Crystal, Space group, System, Theory, Remark, Result, experiment
C6H6I2N2O, P-1, -, LDA, doubtful, m_h* (harmonic average over directions) 4.118 mₑ, -
Pb3CdS2Se2, R-3m, -, r²SCAN, -, m_h* (harmonic average over directions) 0.338 mₑ, -
LaYbSe2S, Cmc2_1, -, GGA-PBEsol, 4f levels left out, m_h* (harmonic average over directions) 0.502 mₑ, -
Al7GaP2As6, Pmm2, -, r²SCAN-L, doubtful, m_h* (harmonic average over directions) 0.299 mₑ, -
anti-Ruddlesden–Popper Ca4Bi2O, -, -, AM05, -, m_h* (harmonic average over directions) 0.174 mₑ, -
CuSiO3 (copper metasilicate), Pmma, ε_biax = -1.6% in the (001) plane, rev-vdW-DF2, not the ground state; doubtful: the gap is so narrow that the bands may be inverted, m_h* (harmonic average over directions) 2.236 mₑ, -
Li2MgI4, Cmmm, -, GGA-PBEsol, doubtful: two programs disagree under PBEsol, m_h* (harmonic average over directions) 0.644 mₑ, -
C6H7FO3, P1, under an applied pressure of 4 GPa, r²SCAN+rVV10, -, m_h* (harmonic average over directions) 5.014 mₑ, -
C24H16F4I2N2, P-1, +2.4% [010] uniaxial strain, vdW-DF-cx, doubtful, m_h* (harmonic average over directions) 3.557 mₑ, -
C9H5N, P-1, -, vdW-DF-cx, -, m_h* (harmonic average over directions) 3.453 mₑ, -
CaS2C2O6F6, R-3, -1.2% biaxial strain in the (0001) plane, r²SCAN+D3(BJ), doubtful, m_h* (harmonic average over directions) 5.212 mₑ, -
Nb2MoO8, Cmm2, +1% biaxial strain in the (001) plane, r²SCAN, -, m_h* (harmonic average over directions) 2.428 mₑ; mean biaxial stress (tension positive) 4.776 GPa, -
MoH3F3, R3m, under an applied pressure of 4 GPa, rev-vdW-DF2, -, m_h* (harmonic average over directions) 1.494 mₑ, -
ordered Hf0.125Ti0.875O2, P1, -2% [001] uniaxial strain, GFN1-xTB (tight binding), -, m_h* (harmonic average over directions) 2.744 mₑ; elastic strain energy 2.040 meV/atom; uniaxial stress σ (positive in tension) -3.300 GPa, -
C2H6Zn, P21/c, at 2 GPa, r²SCAN+D4, doubtful, m_h* (harmonic average over directions) 1.795 mₑ, -
ilmenite-type zinc metastannate, -, -1% [0001] uniaxial strain, r²SCAN, -, m_h* (harmonic average over directions) 2.785 mₑ; elastic strain energy 0.748 meV/atom; uniaxial stress σ (positive in tension) -1.902 GPa, -
HfSn2S4Se2, P-3m1, -, r²SCAN+D3(BJ), -, m_h* (harmonic average over directions) 0.508 mₑ; optical transition energy (median) 5.261 eV, -
α-bismuth telluride, -, +1.6% [0001] uniaxial strain, r²SCAN, -, m_h* (harmonic average over directions) 0.214 mₑ, unstrained Bi2Te3 (R-3m): hole mass = 0.21 m_e (300 K)
Sr3Ga2O6, I4/mmm, -, LAK, -, m_h* (harmonic average over directions) 1.143 mₑ, -
CO2, P42/mnm, -, optB88-vdW, doubtful, m_h* (harmonic average over directions) 2.818 mₑ, -
Ga2Te5 (digallium pentatelluride), I4/m, under +2.25% shear between [001] and [100], SCAN, doubtful, m_h* (harmonic average over directions) 0.471 mₑ, -
CsSrBi, P4/nmm, under an applied pressure of 1 GPa, r²SCAN, doubtful, m_h* (harmonic average over directions) 1.024 mₑ, -
C4H9N7, P2_1/m, under an applied pressure of 6 GPa, r²SCAN+D3(BJ), doubtful, m_h* (harmonic average over directions) 5.025 mₑ, -
TlMgSbBr6, P312, -, vdW-DF3-opt2, -, m_h* (harmonic average over directions) 1.822 mₑ, -
Hf4PdPtNi2Si4, Pm, -, r²SCAN, -, m_h* (harmonic average over directions) 0.624 mₑ, -
CsNa2NbSe4, I-42m, -, AK13, -, m_h* (harmonic average over directions) 1.947 mₑ, -
Cs2SiAsP, Ima2, -, r²SCAN, -, m_h* (harmonic average over directions) 0.772 mₑ, -
Na2BaSrB2O6, Cm, -, GGA-PBEsol, doubtful, m_h* (harmonic average over directions) 2.267 mₑ, -
Ge2H6O2Te, Cmcm, -, PBEsol+D3(BJ), doubtful, m_h* (harmonic average over directions) 2.621 mₑ, -
wurtzite aluminum phosphide, -, -, GLLB-SC, -, m_h* (harmonic average over directions) 0.513 mₑ, -
CdBi2S4, R-3m, -1.5% [1-100] uniaxial strain, rev-vdW-DF2, -, m_h* (harmonic average over directions) 0.905 mₑ; elastic strain energy 1.292 meV/atom; uniaxial stress σ (positive in tension) -1.073 GPa, -
CaSb2O4, I4/mmm, -, TASK, -, m_h* (harmonic average over directions) 1.943 mₑ, -